First-principles data

Compound  Symmetry  Case  Method  Remark  Result
cubic Rb3Bi  -  (110)-oriented surface, 9.5 Å slab  r²SCAN  -  electron affinity (EA) 2.47 eV
HfZrTaS6  P312  sheet, 2 layers  HSE06+D3(BJ)  -  calculated band gap Eg 0.00 eV
Ca2Sb2O7  Imma  P substituting for O (2-fold site), 1 in 28  HSE06  -  a-axis length 7.431 angstrom; b 10.32 angstrom; c 7.496 angstrom; mean distance between the dopant and its 2 nearest neighbours 2.376 angstrom; ΔV/V (per-atom volumes) 3.019 %
strontium hafnium oxide  Cmcm  ruthenium-on-strontium substitution (4-fold site), 1 in every 8 substituted  TM  doubtful: it includes the strain energy of another functional's geometry  substitutional energy 8.89 eV